crystal	case	theory	remark	⁶⁷Zn quadrupole coupling C_Q (eQV_zz/h) [MHz]
low-density a-InGaZnO<sub>4</sub> model with ρ = 4.75 g·cm⁻³	Zn atom (bonded to 3 O; 3.79 Å from the defect) at an O vacancy holding one H (charge -1; as H on metal; the missing O was bonded to 1 In, 1 Ga and 1 Zn; nearest metals In at 1.7 Å, Zn at 1.8 Å, Ga at 2.3 Å, In at 3.7 Å and In at 4.2 Å)	LAK on r2SCAN geometries	such values missed their lab check; a learned potential made the glass; metals trap two of the electrons, and in HSE06 such forms are almost never as stable as charge +1	-50.7